Computed values

crystal & symmetry & functional & remark & electron effective mass [m_e] \\
\hline
Mg4ZnCdSe6 & C2/m, #12 & vdW-DF2 & - & 0.11 \\
Ca3Zr2TiN6 & C2/m, #12 & PBEsol & doubtful: the gap is so narrow that the bands may be inverted & 0.24 \\
Ag2PbSiS2Se2 & Fmm2, #42 & r2SCAN & - & 0.33 \\
Pb2HfTiO6 & Imm2, #44 & optB86b-vdW & - & 0.39 \\